Q: What does ωB97M-V//ωB97X-D3(BJ) give for the gas-phase oxidative addition Pt(acac)2 + H2 → PtH2(acac)2 (acac: acetylacetonate) (remark: this method missed its lab check on transition metals' reaction enthalpies)?
A: The reaction enthalpy ΔH_r (298 K) is 9.4 kJ/mol, the Gibbs free energy of the products relative to the reactants at 100 °C and 1 bar is 47.0 kJ/mol, the Gibbs free energy of the products relative to the reactants at 200 °C and 1 bar is 57.8 kJ/mol, the Gibbs free energy of the products relative to the reactants at 300 °C and 1 bar is 68.9 kJ/mol and the Gibbs free energy of the products relative to the reactants at 400 °C and 1 bar is 80.1 kJ/mol.

Task: estimate the ωB97M-V//PBE0-D3(BJ) result for the gas-phase reaction Ga(OMe)3 + H2S → Ga(OMe)2(SH) + MeOH (remark: not checked against measurements).
Answer: ΔrH(298 K) -37.7 kJ/mol, Δ_rG (298 K, 1 bar) -42 kJ/mol, Δ_rG (500 K, 1 bar) -46 kJ/mol and Δ_rG (700 K, 1 bar) -51 kJ/mol

Q: What does PBE0-D3(BJ) give for the gas-phase reaction SiH3(NsBu2) → SiH2 + HNsBu2 (remark: not checked against measurements)?
A: The ΔrH(298 K) is 272.6 kJ/mol and the reaction entropy at 298 K and 1 bar is 166 J/(mol K).

Task: estimate the RPBE//PBE0-D3(BJ) result for the gas-phase reaction SiH3N(CH3)2 → SiH3NCH3 + CH3 (remark: not checked against measurements).
Answer: heat of reaction, ΔH, at 298 K 304.2 kJ/mol

Task: estimate the PW6B95-D3(BJ)//ωB97X-D3(BJ) result for the gas-phase protolysis TiBr4 + H2O2 → Ti(OOH)Br3 + HBr (remark: the same calculation in ωB97M-V missed its lab check on transition metals' reaction enthalpies).
Answer: reaction enthalpy ΔH_r (298 K) -4.1 kJ/mol

Task: estimate the r2SCAN-D4//PBE0-D3(BJ) result for the gas-phase reaction Mo(NEtMe)5 → Mo(NHMe)(NEtMe)4 + C2H4 (remark: not checked against measurements).
Answer: ΔrH(298 K) 68.5 kJ/mol

Task: estimate the ωB97M-V//PBE0-D3(BJ) result for the gas-phase reaction Hdmap → CH3N(CH2)CH3 + CH3CHOH (Hdmap: 1-dimethylamino-2-propanol) (remark: not checked against measurements).
Answer: heat of reaction, ΔH, at 298 K 329.6 kJ/mol

Q: What does PBE0-D3(BJ) give for the gas-phase reaction AlH2I → AlI + H2 (remark: not checked against measurements)?
A: The heat of reaction, ΔH, at 298 K is 69.5 kJ/mol and the reaction entropy at 298 K and 1 bar is 105 J/(mol K).

Task: estimate the r2SCAN-D4//ωB97X-D3(BJ) result for Si(OCH3)4 + AlH3 → SiH(OCH3)3 + AlH2(CH3O) (gas-phase ligand exchange) (remark: not checked against measurements).
Answer: reaction enthalpy ΔH_r (298 K) -18.0 kJ/mol

Q: What does ωB97M(2)//PBE0-D3(BJ) give for the gas-phase reaction AlEt3 → AlHEt2 + C2H4 (remark: not checked against measurements)?
A: The ΔrH(298 K) is 120.1 kJ/mol.

Q: What does PBE0-D3(BJ) give for the gas-phase reaction BH2(OEt) → BH + EtOH (remark: not checked against measurements)?
A: The ΔrH(298 K) is 517.3 kJ/mol and the reaction entropy at 298 K and 1 bar is 139 J/(mol K).

Task: estimate the PW6B95-D3(BJ)//ωB97X-D3(BJ) result for the gas-phase reaction Si(CH3)3(NHSi(CH3)3) + Si(OH)(OSiH3)3 → Si(OH)(CH3)3 + Si(CH3)3(NHSi(OSiH3)3) (second reactant: a molecular model of a lone silanol; surface modeled: silica) (remark: not checked against measurements).
Answer: reaction enthalpy ΔH_r (298 K) -10.9 kJ/mol

Task: estimate the RPBE//PBE0-D3(BJ) result for the gas-phase reaction SiI3OCH(CH2N(CH3)2)(CH3) → CH3N(CH3)CH2CHCH2 + SiI3OH (remark: not checked against measurements).
Answer: heat of reaction, ΔH, at 298 K 15.7 kJ/mol

Q: What does CCSD(T)//PBE0-D3(BJ) give for the gas-phase reaction Sn(NMe2)2 → SnH(NMe2) + MeN=CH2 (remark: not checked against measurements)?
A: The ΔrH(298 K) is 123.8 kJ/mol.

Q: What does RPBE//PBE0-D3(BJ) give for the gas-phase reaction Al(CH3O)Cl2 → AlHCl2 + HCHO (remark: not checked against measurements)?
A: The heat of reaction, ΔH, at 298 K is 175.7 kJ/mol.

Q: What does r2SCAN-D4//ωB97X-D3(BJ) give for the gas-phase reaction Si(CH3)3(N(CH3)2) + cyclo[OSiH2OSiH2OSiH2OSiH2] → Si(CH3)3(OSiH2OSiH2OSiH2OSiH2N(CH3)2) (second reactant: a molecular model of a siloxane ring of four Si; surface modeled: silica) (remark: not checked against measurements)?
A: The reaction enthalpy ΔH_r (298 K) is -35.4 kJ/mol.

Task: estimate the r2SCAN-D4//PBE0-D3(BJ) result for the gas-phase reaction Sc(acac)3 + H2O → Sc(OH)(acac)2 + Hacac (acac: acetylacetonato) (remark: not checked against measurements).
Answer: ΔrH(298 K) 79.3 kJ/mol

Q: What does PBE0-D3(BJ) give for the gas-phase reaction CoCp2 + H2O → CoCp(OH) + CpH (remark: not checked against measurements; a ground state's spin is unsure)?
A: The ΔrH(298 K) is 93.2 kJ/mol and the reaction entropy at 298 K and 1 bar is 57 J/(mol K).

Task: estimate the CCSD(T)//ωB97X-D3(BJ) result for the homogeneous gas reaction HfCl4 + SiH3 → HfCl3 + SiH3Cl (abstraction route) (remark: the same calculation in ωB97M-V missed its lab check on transition metals' reaction enthalpies; strong spin-orbit coupling is left out).
Answer: reaction enthalpy ΔH_r (298 K) 48.6 kJ/mol

Q: What does RPBE//PBE0-D3(BJ) give for the gas-phase reaction cyclo[C(CH3)CH2CH2CH2CH2CH] → cyclo[C(CH3)CHCH2CH2CH2CH] + H (remark: not checked against measurements)?
A: The heat of reaction, ΔH, at 298 K is 322.6 kJ/mol.

Task: estimate the ωB97M-V//ωB97X-D3(BJ) result for the gas-phase reaction MoOCl4 + HOSiH2OSiH2OH → Mo(OSiH2OSiH2OH)(OH)Cl4 (second reactant: a molecular model of a pair of neighbouring silanols; surface modeled: silica) (remark: not checked against measurements).
Answer: reaction enthalpy ΔH_r (298 K) 17.7 kJ/mol, Gibbs free energy of the products relative to the reactants at 100 °C and 1 bar 94.3 kJ/mol, Gibbs free energy of the products relative to the reactants at 200 °C and 1 bar 115.1 kJ/mol, Gibbs free energy of the products relative to the reactants at 300 °C and 1 bar 135.7 kJ/mol and Gibbs free energy of the products relative to the reactants at 400 °C and 1 bar 156.2 kJ/mol

Q: What does r2SCAN+rVV10//PBE0-D3(BJ) give for the gas-phase reaction Rh(acac)(cod) → Rh(acac) + cod (acac: acetylacetonate, cod: 1,5-cyclooctadiene) (remark: not checked against measurements; a ground state's spin is unsure)?
A: The heat of reaction, ΔH, at 298 K is 408.0 kJ/mol.

Q: What does RPBE//PBE0-D3(BJ) give for the gas-phase reaction Pt(CH3)2(cod) → Pt(cyclo[CH2CH2CHCHCH2CHCHCH])(CH3) + CH4 (cod: 1,5-cyclooctadiene) (remark: not checked against measurements)?
A: The heat of reaction, ΔH, at 298 K is 54.2 kJ/mol.

Q: What does PW6B95-D3(BJ)//ωB97X-D3(BJ) give for the gas-phase abstraction SiHCl3 + SiCl3 → SiHCl2 + SiCl4?
A: The reaction enthalpy ΔH_r (298 K) is 6.5 kJ/mol.